Relaxed structures from a DFT study of Mg on Si's site at the Si core of the Frank partial of vacancy type in SiC (P63mc)

They can include metastable forms and reference structures, such as a clean host or a free molecule. Learned potentials proposed many of the starting structures, and made any amorphous part.

The defect in the dipole's cell (C360MgSi359, charge -2), relaxed in r2SCAN:
720
Lattice="15.9459 -19.0004 0.0069 16.0182 19.0004 0.1043 0 0 12.3107" pbc="T T T"
Si 19.477 -8.429 0.049
C 14.194 -6.486 0.05
C 21.254 -8.995 0.053
Si 24.799 -8.03 0.068
C 19.483 -6.545 0.072
Si 15.983 -5.927 0.068
Si 21.243 -5.852 0.077
C 16.026 -4.058 0.105
C 21.254 -3.996 0.094
C 10.706 -3.707 0.067
Si 17.795 -3.435 0.111
Si 12.546 -3.336 0.104
C 17.857 -1.563 0.149
Si 21.336 -0.919 0.122
C 8.986 2.863 0.12
Si 21.253 3.977 0.146
C 10.687 5.602 0.117
Si 7.117 5.748 0.067
C 21.276 5.847 0.106
C 16.009 5.928 0.124
Si 12.457 6.374 0.12
Si 17.772 6.568 0.115
C 7.127 7.653 0.065
C 12.468 8.25 0.097
C 17.769 8.462 0.091
Si 10.659 8.683 0.087
Si 15.992 9.076 0.091
C 10.664 10.559 0.065
C 12.684 -1.511 0.188
Si 10.976 -0.87 0.237
Si 16.126 -0.935 0.162
C 16.118 0.93 0.193
Si 14.386 1.549 0.208
Si 19.536 1.547 0.218
C 14.29 3.409 0.163
C 19.489 3.422 0.155
Si 10.732 3.745 0.155
Si 16.032 4.054 0.153
C 11.038 0.917 0.295
C 21.258 0.917 0.294
Si 9.219 1.024 0.399
Si 6.35 0.231 1.223
C 4.49 -0.357 1.344
C 25.392 0.613 1.323
C 7.996 -3.317 1.406
C 2.628 -2.902 1.443
Si 4.453 -2.306 1.417
Si 0.785 0.324 1.424
C 16.785 -16.751 1.468
C 18.619 -14.198 1.52
C 13.249 -14.015 1.5
Si 15.039 -13.476 1.513
Si 20.406 -13.516 1.548
C 15.048 -11.559 1.543
C 9.73 -11.095 1.518
Si 13.288 -10.818 1.536
C 7.944 -8.386 1.501
Si 11.514 -8.145 1.538
C 6.164 -5.674 1.476
Si 7.968 -5.224 1.462
C 30.899 -0.304 1.536
Si 27.215 0.557 1.47
C 6.347 2.285 1.479
Si 2.662 2.879 1.468
C 20.402 -11.587 1.574
Si 18.609 -10.992 1.562
C 18.599 -9.095 1.581
C 13.266 -8.926 1.555
C 23.926 -8.749 1.601
Si 16.832 -8.453 1.577
Si 22.123 -8.293 1.596
C 16.843 -6.566 1.604
C 22.125 -6.429 1.611
C 11.518 -6.263 1.556
Si 18.614 -5.932 1.614
Si 13.339 -5.83 1.592
Si 23.876 -5.659 1.6
C 18.643 -4.063 1.643
C 13.394 -3.982 1.639
C 23.858 -3.837 1.598
Si 20.404 -3.398 1.642
Si 9.814 -3.011 1.61
Si 25.575 -2.949 1.602
C 29.117 -2.935 1.567
Mg 24.127 -1.014 1.553
C 27.413 2.568 1.567
Si 29.206 3.049 1.576
Si 8.035 3.308 1.632
Si 23.882 3.788 1.574
C 8.028 5.217 1.619
C 23.933 5.646 1.589
Si 25.754 6.002 1.601
Si 9.776 6.098 1.647
Si 20.417 6.502 1.642
C 9.797 7.978 1.629
Si 7.982 8.378 1.606
C 15.124 8.419 1.635
C 20.418 8.389 1.621
Si 23.994 8.721 1.608
Si 13.33 8.94 1.632
Si 18.656 9.074 1.625
C 13.322 10.835 1.608
C 18.642 10.974 1.606
Si 11.512 11.3 1.602
Si 22.202 11.414 1.602
Si 16.857 11.632 1.604
C 11.506 13.202 1.589
C 16.842 13.554 1.582
Si 13.214 14.088 1.581
Si 18.636 14.173 1.575
Si 14.968 16.755 1.554
Si 15.181 -3.417 1.65
C 15.267 -1.553 1.699
C 20.473 -1.541 1.683
Si 13.545 -0.916 1.725
Si 18.728 -0.94 1.693
Si 16.958 1.56 1.732
C 11.676 3.319 1.706
C 22.096 3.349 1.687
C 16.892 3.438 1.695
Si 13.409 3.988 1.697
Si 18.643 4.051 1.689
C 13.371 5.839 1.663
C 18.64 5.93 1.658
Si 15.126 6.534 1.658
C 9.945 -1.18 1.805
C 13.562 0.926 1.757
C 18.688 0.928 1.75
Si 11.824 1.506 1.808
Si 22.187 1.486 1.864
C 8.76 -0.069 2.046
C 7.278 -0.559 2.611
Si 24.547 1.264 2.796
Si 7.177 -2.51 2.899
Si 3.561 0.306 2.917
C 14.052 -16.685 3.005
Si 15.874 -16.096 3.014
C 15.918 -14.167 3.047
Si 12.384 -13.293 3.043
Si 8.846 -7.849 3.04
C 8.831 -5.948 3.018
Si 5.31 -4.948 3.007
C 5.344 -3.003 2.966
C 1.719 -0.324 2.953
C 28.079 -0.263 3.04
C 3.586 2.238 2.999
Si 5.401 2.909 3.027
Si 17.714 -13.553 3.063
C 17.719 -11.634 3.094
C 12.385 -11.377 3.07
Si 15.945 -10.964 3.088
Si 21.266 -10.88 3.121
Si 10.637 -10.568 3.06
C 15.937 -9.07 3.11
C 21.254 -8.995 3.129
C 10.6 -8.675 3.071
Si 14.179 -8.363 3.101
Si 19.476 -8.43 3.126
Si 24.799 -8.03 3.137
C 14.195 -6.486 3.128
C 19.481 -6.547 3.15
C 24.806 -6.166 3.134
Si 15.983 -5.927 3.146
Si 10.66 -5.571 3.095
Si 26.534 -5.267 3.137
C 10.706 -3.707 3.145
Si 22.99 -3.276 3.146
Si 28.157 -2.338 3.106
Si 29.957 0.356 3.073
C 24.699 3.099 3.103
Si 26.55 3.328 3.106
C 5.383 4.871 3.08
C 26.604 5.257 3.137
Si 7.117 5.748 3.144
Si 23.076 6.324 3.139
C 7.127 7.653 3.142
C 23.076 8.204 3.145
C 10.664 10.559 3.144
C 21.304 10.846 3.143
C 15.975 10.979 3.147
Si 14.173 11.551 3.143
Si 19.538 11.585 3.141
C 14.15 13.49 3.123
C 19.528 13.506 3.119
Si 15.926 14.187 3.118
C 15.906 16.116 3.095
Si 17.724 16.75 3.083
Si 21.241 -5.855 3.151
C 16.027 -4.058 3.183
C 21.249 -4.003 3.174
Si 17.795 -3.435 3.188
C 26.541 -3.384 3.155
Si 12.546 -3.336 3.182
C 17.859 -1.563 3.23
Si 16.127 -0.936 3.239
C 8.986 2.863 3.197
C 14.291 3.409 3.241
C 19.49 3.423 3.232
Si 10.732 3.745 3.232
Si 21.254 3.977 3.219
Si 16.032 4.054 3.231
C 10.687 5.602 3.194
C 21.277 5.847 3.183
C 16.01 5.928 3.201
Si 12.457 6.374 3.197
Si 17.772 6.568 3.193
C 12.468 8.25 3.175
C 17.769 8.461 3.168
Si 10.659 8.683 3.165
Si 21.322 8.953 3.155
Si 15.992 9.076 3.169
C 12.684 -1.511 3.265
C 23.029 -1.458 3.271
Si 10.976 -0.871 3.314
Si 21.329 -0.924 3.259
C 16.118 0.93 3.271
Si 14.386 1.549 3.286
Si 19.544 1.549 3.296
C 11.038 0.917 3.373
C 21.274 0.92 3.377
Si 9.219 1.024 3.476
Si 6.35 0.231 4.301
C 4.49 -0.357 4.421
C 25.267 0.449 4.426
C 16.785 -16.751 4.547
Si 7.968 -5.224 4.539
C 7.995 -3.317 4.483
C 2.628 -2.902 4.52
Si 4.453 -2.306 4.494
Si 0.785 0.323 4.502
Si 2.662 2.878 4.547
C 18.619 -14.199 4.598
C 13.234 -14.034 4.577
Si 15.031 -13.486 4.59
Si 20.406 -13.516 4.626
C 15.043 -11.566 4.62
C 9.73 -11.095 4.596
Si 18.609 -10.993 4.64
Si 13.286 -10.82 4.614
C 13.266 -8.927 4.633
C 7.944 -8.386 4.578
Si 11.514 -8.146 4.616
C 11.518 -6.263 4.634
C 6.164 -5.674 4.553
C 29.123 -2.938 4.649
Si 24.196 -1.111 4.609
C 30.898 -0.306 4.615
Si 27.183 0.519 4.552
C 6.347 2.285 4.557
C 27.368 2.522 4.64
Si 14.971 16.753 4.633
C 20.402 -11.588 4.652
C 18.599 -9.095 4.659
C 23.927 -8.749 4.677
Si 16.832 -8.453 4.655
Si 22.121 -8.301 4.673
C 16.843 -6.566 4.683
C 22.121 -6.438 4.688
Si 18.613 -5.933 4.691
Si 13.339 -5.831 4.67
Si 23.875 -5.707 4.676
C 18.641 -4.064 4.722
C 13.394 -3.982 4.717
C 23.856 -3.902 4.676
Si 15.181 -3.417 4.728
Si 20.396 -3.397 4.718
Si 9.814 -3.011 4.687
Si 25.505 -2.974 4.657
Si 29.185 3.024 4.65
Si 8.035 3.308 4.71
Si 23.882 3.795 4.653
C 8.028 5.216 4.696
C 23.932 5.649 4.668
C 13.371 5.838 4.741
C 18.64 5.93 4.736
Si 25.753 6.002 4.679
Si 9.776 6.097 4.724
Si 15.126 6.534 4.736
Si 20.417 6.502 4.719
C 9.797 7.977 4.706
Si 7.983 8.377 4.683
C 15.125 8.418 4.712
C 20.418 8.389 4.699
Si 23.993 8.721 4.686
Si 13.33 8.938 4.709
Si 18.656 9.074 4.703
C 13.323 10.833 4.686
C 18.642 10.974 4.684
Si 11.513 11.294 4.684
Si 22.202 11.414 4.679
Si 16.857 11.632 4.681
C 11.505 13.192 4.676
C 16.843 13.553 4.66
Si 13.215 14.085 4.659
Si 18.636 14.173 4.653
C 15.267 -1.553 4.776
C 20.439 -1.54 4.786
Si 13.544 -0.916 4.802
Si 18.708 -0.937 4.783
C 13.562 0.926 4.835
C 18.687 0.93 4.827
Si 16.956 1.561 4.809
C 11.676 3.319 4.783
C 16.892 3.439 4.773
C 22.095 3.358 4.767
Si 13.409 3.988 4.774
Si 18.643 4.051 4.767
C 9.944 -1.179 4.882
Si 11.824 1.505 4.886
Si 22.172 1.505 4.953
C 8.759 -0.069 5.124
C 7.278 -0.559 5.688
Si 24.48 1.263 5.904
C 5.344 -3.003 6.044
Si 7.177 -2.51 5.977
C 1.719 -0.325 6.031
Si 3.562 0.305 5.994
C 14.042 -16.691 6.082
Si 15.87 -16.099 6.09
C 15.914 -14.171 6.124
Si 17.711 -13.555 6.14
Si 12.38 -13.298 6.121
C 12.384 -11.381 6.148
Si 10.636 -10.569 6.138
C 10.6 -8.675 6.148
Si 8.846 -7.849 6.117
C 8.831 -5.949 6.096
Si 5.311 -4.948 6.084
C 28.066 -0.272 6.119
C 3.586 2.237 6.077
Si 5.401 2.908 6.104
C 17.718 -11.635 6.171
Si 15.943 -10.967 6.165
Si 21.265 -10.882 6.199
C 15.936 -9.072 6.187
C 21.253 -8.997 6.207
Si 14.179 -8.364 6.179
Si 19.476 -8.43 6.204
Si 24.801 -8.042 6.219
C 14.194 -6.486 6.206
C 19.483 -6.545 6.227
C 24.805 -6.179 6.217
Si 15.983 -5.928 6.224
Si 21.243 -5.858 6.228
Si 10.659 -5.571 6.173
Si 26.525 -5.269 6.21
C 21.256 -3.996 6.249
C 10.705 -3.707 6.223
Si 23.004 -3.311 6.209
C 26.499 -3.343 6.205
Si 28.158 -2.339 6.176
C 23.157 -1.419 6.211
Si 29.956 0.352 6.15
C 24.699 3.09 6.171
Si 26.541 3.319 6.186
C 5.382 4.871 6.157
C 26.601 5.249 6.214
Si 7.117 5.747 6.222
Si 23.075 6.326 6.216
C 7.127 7.652 6.22
C 23.076 8.205 6.224
C 17.769 8.461 6.246
Si 10.66 8.679 6.243
Si 21.321 8.953 6.233
Si 15.992 9.076 6.246
C 10.665 10.553 6.223
C 21.304 10.846 6.221
C 15.976 10.978 6.225
Si 14.174 11.551 6.22
Si 19.538 11.585 6.218
C 14.151 13.489 6.201
C 19.528 13.506 6.196
Si 15.927 14.186 6.196
C 15.908 16.115 6.174
Si 17.726 16.749 6.162
C 16.025 -4.059 6.262
Si 17.792 -3.435 6.267
Si 12.545 -3.336 6.259
C 17.848 -1.564 6.314
C 12.682 -1.511 6.342
Si 16.12 -0.935 6.321
Si 21.356 -0.919 6.306
C 16.117 0.93 6.349
C 8.985 2.863 6.275
C 14.291 3.409 6.318
C 19.491 3.42 6.311
Si 10.731 3.745 6.31
Si 21.252 3.983 6.3
Si 16.032 4.054 6.309
C 10.687 5.602 6.272
C 21.275 5.849 6.261
C 16.009 5.928 6.279
Si 12.458 6.373 6.275
Si 17.772 6.568 6.271
C 12.469 8.248 6.253
Si 10.974 -0.87 6.391
C 11.037 0.918 6.45
Si 14.385 1.549 6.364
Si 19.54 1.545 6.375
C 21.272 0.915 6.456
Si 9.218 1.024 6.553
Si 6.351 0.231 7.378
C 4.491 -0.357 7.499
C 25.258 0.459 7.505
C 16.782 -16.753 7.624
C 6.164 -5.674 7.631
Si 7.968 -5.224 7.617
C 7.995 -3.317 7.561
C 2.629 -2.903 7.598
Si 4.454 -2.306 7.572
Si 0.785 0.322 7.579
Si 27.181 0.524 7.635
C 6.347 2.285 7.635
Si 2.661 2.878 7.624
C 18.617 -14.2 7.675
C 13.233 -14.036 7.656
Si 15.029 -13.488 7.668
Si 20.405 -13.517 7.703
C 15.042 -11.568 7.698
C 20.402 -11.588 7.73
C 9.73 -11.097 7.673
Si 18.608 -10.993 7.717
Si 13.285 -10.822 7.691
C 18.599 -9.095 7.737
C 13.265 -8.928 7.71
Si 16.832 -8.454 7.733
C 7.945 -8.385 7.656
Si 11.513 -8.146 7.694
C 11.517 -6.264 7.712
Si 13.338 -5.831 7.747
Si 25.503 -2.978 7.747
C 29.115 -2.938 7.721
Si 24.225 -1.107 7.695
C 30.895 -0.308 7.692
C 27.366 2.521 7.718
Si 29.184 3.023 7.73
Si 23.879 3.792 7.73
C 23.932 5.646 7.743
C 11.498 13.209 7.745
C 16.844 13.553 7.738
Si 13.216 14.085 7.736
Si 18.637 14.172 7.731
Si 14.97 16.752 7.709
C 23.925 -8.752 7.757
Si 22.121 -8.302 7.752
C 16.844 -6.566 7.759
C 22.12 -6.437 7.766
Si 18.614 -5.932 7.77
Si 23.873 -5.71 7.756
C 18.645 -4.062 7.798
C 13.392 -3.982 7.794
C 23.85 -3.896 7.753
Si 15.178 -3.417 7.805
Si 20.403 -3.4 7.798
Si 9.814 -3.011 7.765
C 20.48 -1.542 7.84
Si 18.725 -0.939 7.849
Si 8.035 3.308 7.788
C 22.092 3.357 7.844
Si 18.643 4.05 7.846
C 8.028 5.216 7.774
C 13.371 5.838 7.819
C 18.64 5.929 7.813
Si 25.753 6 7.757
Si 9.776 6.096 7.803
Si 15.125 6.534 7.814
Si 20.416 6.503 7.798
C 9.797 7.975 7.784
Si 7.982 8.374 7.761
C 15.124 8.42 7.79
C 20.417 8.389 7.776
Si 23.993 8.722 7.763
Si 13.329 8.94 7.787
Si 18.656 9.074 7.78
C 13.32 10.836 7.764
C 18.642 10.974 7.761
Si 11.51 11.298 7.758
Si 22.202 11.414 7.757
Si 16.858 11.631 7.759
C 15.259 -1.553 7.853
Si 13.539 -0.915 7.88
C 13.56 0.926 7.912
C 18.69 0.927 7.905
Si 16.957 1.559 7.887
C 11.676 3.32 7.861
C 16.893 3.438 7.851
Si 13.408 3.988 7.852
C 9.944 -1.179 7.96
Si 11.823 1.506 7.963
Si 22.169 1.505 8.035
C 8.759 -0.069 8.202
C 7.278 -0.559 8.766
Si 24.48 1.266 9
C 5.344 -3.003 9.122
Si 7.177 -2.51 9.055
C 1.72 -0.325 9.107
Si 3.562 0.305 9.071
C 14.041 -16.691 9.16
Si 15.87 -16.099 9.169
C 15.914 -14.171 9.202
Si 17.711 -13.555 9.217
Si 12.38 -13.298 9.2
C 17.718 -11.635 9.249
C 12.384 -11.381 9.226
Si 15.943 -10.967 9.242
Si 10.636 -10.569 9.215
C 10.6 -8.675 9.226
Si 8.846 -7.849 9.195
C 8.831 -5.949 9.174
Si 5.311 -4.948 9.162
C 23.159 -1.42 9.238
C 28.064 -0.272 9.195
Si 29.956 0.352 9.228
C 3.586 2.237 9.154
Si 5.401 2.909 9.182
C 24.698 3.093 9.247
C 5.382 4.871 9.235
C 15.908 16.115 9.249
Si 17.726 16.749 9.238
Si 21.265 -10.882 9.277
C 15.936 -9.072 9.264
C 21.254 -8.996 9.286
Si 14.179 -8.364 9.256
Si 19.476 -8.43 9.282
Si 24.801 -8.04 9.297
C 14.194 -6.486 9.283
C 19.483 -6.544 9.305
C 24.804 -6.177 9.294
Si 15.983 -5.927 9.301
Si 21.243 -5.858 9.31
Si 10.659 -5.571 9.25
Si 26.524 -5.266 9.293
C 16.025 -4.059 9.337
C 21.257 -3.995 9.329
C 10.705 -3.707 9.3
Si 17.792 -3.436 9.343
Si 12.545 -3.336 9.337
Si 23.005 -3.31 9.295
C 26.499 -3.341 9.285
Si 28.158 -2.339 9.257
Si 26.541 3.319 9.27
C 26.601 5.249 9.292
Si 7.117 5.747 9.3
C 21.275 5.849 9.338
Si 23.074 6.327 9.293
Si 17.771 6.568 9.348
C 7.127 7.652 9.298
C 12.469 8.249 9.33
C 23.075 8.206 9.3
C 17.768 8.461 9.324
Si 10.66 8.679 9.32
Si 21.321 8.953 9.311
Si 15.992 9.076 9.324
C 10.664 10.554 9.298
C 21.304 10.846 9.298
C 15.976 10.978 9.302
Si 14.174 11.551 9.298
Si 19.538 11.585 9.296
C 14.151 13.489 9.277
C 19.528 13.506 9.274
Si 15.927 14.186 9.273
C 17.848 -1.564 9.375
C 12.682 -1.511 9.421
Si 16.119 -0.935 9.39
Si 21.358 -0.92 9.386
C 16.116 0.93 9.425
Si 14.384 1.549 9.44
C 8.986 2.863 9.353
C 14.29 3.409 9.396
C 19.491 3.42 9.389
Si 10.731 3.745 9.388
Si 21.252 3.981 9.381
Si 16.031 4.054 9.386
C 10.687 5.602 9.35
C 16.009 5.928 9.356
Si 12.458 6.373 9.353
Si 10.974 -0.87 9.47
C 11.037 0.918 9.528
C 21.273 0.913 9.534
Si 19.541 1.544 9.455
Si 9.218 1.024 9.632
Si 6.35 0.231 10.456
C 7.995 -3.317 10.639
Si 4.453 -2.306 10.65
C 4.491 -0.357 10.577
C 25.257 0.455 10.577
C 16.785 -16.752 10.7
C 13.234 -14.034 10.734
Si 15.031 -13.486 10.746
C 7.944 -8.386 10.734
C 6.164 -5.674 10.709
Si 7.968 -5.224 10.695
C 2.628 -2.902 10.676
Si 0.786 0.323 10.655
Si 27.179 0.52 10.717
C 6.347 2.285 10.712
Si 2.662 2.878 10.701
C 18.619 -14.199 10.752
Si 20.406 -13.516 10.78
C 15.043 -11.566 10.776
C 20.402 -11.587 10.807
C 9.73 -11.095 10.75
Si 18.609 -10.992 10.794
Si 13.286 -10.82 10.769
C 18.599 -9.094 10.814
C 13.266 -8.927 10.787
C 23.926 -8.749 10.836
Si 16.832 -8.453 10.81
Si 22.121 -8.299 10.83
Si 11.514 -8.146 10.771
C 16.843 -6.566 10.836
C 22.122 -6.436 10.845
C 11.518 -6.263 10.789
Si 18.613 -5.933 10.848
Si 13.339 -5.831 10.824
Si 23.875 -5.704 10.837
C 23.858 -3.897 10.83
Si 9.814 -3.011 10.843
Si 25.504 -2.967 10.838
C 29.122 -2.938 10.795
Si 24.192 -1.104 10.777
C 30.901 -0.306 10.767
C 27.367 2.521 10.798
Si 29.185 3.024 10.81
Si 23.879 3.799 10.808
C 23.931 5.652 10.817
Si 25.753 6.002 10.835
Si 7.983 8.377 10.84
Si 23.993 8.721 10.841
C 13.322 10.834 10.841
C 18.642 10.974 10.839
Si 11.512 11.296 10.832
Si 22.202 11.414 10.835
Si 16.857 11.632 10.837
C 11.503 13.196 10.816
C 16.843 13.554 10.815
Si 13.214 14.086 10.813
Si 18.636 14.173 10.808
Si 14.971 16.753 10.785
C 18.641 -4.064 10.874
C 13.394 -3.982 10.871
Si 15.18 -3.417 10.883
Si 20.396 -3.396 10.878
C 15.267 -1.553 10.931
C 20.435 -1.54 10.895
Si 18.706 -0.937 10.916
Si 8.035 3.308 10.865
C 11.676 3.319 10.939
C 16.891 3.439 10.928
C 22.094 3.355 10.92
Si 13.409 3.988 10.93
Si 18.642 4.051 10.923
C 8.028 5.216 10.852
C 13.371 5.839 10.897
C 18.64 5.93 10.89
Si 9.776 6.097 10.88
Si 15.126 6.534 10.892
Si 20.417 6.502 10.876
C 9.797 7.978 10.862
C 15.124 8.419 10.868
C 20.418 8.389 10.854
Si 13.33 8.939 10.865
Si 18.656 9.074 10.858
C 9.944 -1.179 11.038
Si 13.544 -0.916 10.958
C 13.562 0.926 10.99
C 18.681 0.93 10.98
Si 11.824 1.506 11.041
Si 16.953 1.562 10.963
Si 22.184 1.499 11.117
C 8.759 -0.069 11.28
C 7.278 -0.559 11.844
Si 7.177 -2.51 12.133
Si 3.562 0.306 12.149
Si 24.533 1.265 12.103
C 14.051 -16.685 12.236
Si 15.874 -16.096 12.245
Si 5.31 -4.948 12.24
C 5.344 -3.003 12.2
C 23.036 -1.438 12.172
C 1.719 -0.324 12.185
C 3.586 2.238 12.232
C 15.918 -14.168 12.279
Si 17.714 -13.553 12.294
Si 12.384 -13.292 12.278
C 17.719 -11.634 12.326
C 12.386 -11.376 12.303
Si 15.945 -10.964 12.319
Si 10.637 -10.568 12.293
C 15.937 -9.07 12.341
C 10.6 -8.674 12.303
Si 14.179 -8.363 12.333
Si 8.846 -7.849 12.273
C 8.831 -5.948 12.251
Si 10.66 -5.571 12.328
C 26.535 -3.374 12.341
Si 28.158 -2.337 12.329
C 28.085 -0.269 12.267
Si 29.959 0.354 12.303
Si 5.401 2.909 12.26
C 24.7 3.113 12.314
C 5.383 4.871 12.312
C 15.906 16.116 12.328
Si 17.724 16.75 12.316
Si 21.266 -10.88 12.355
C 24.806 -6.165 12.376
Si 26.531 -5.262 12.368
Si 22.997 -3.264 12.358
Si 26.548 3.327 12.353
C 26.605 5.258 12.369
Si 23.075 6.324 12.372
C 23.076 8.204 12.378
Si 21.322 8.953 12.389
C 21.304 10.846 12.376
C 15.975 10.979 12.38
Si 14.173 11.551 12.376
Si 19.538 11.585 12.374
C 14.15 13.49 12.355
C 19.528 13.506 12.352
Si 15.926 14.187 12.35
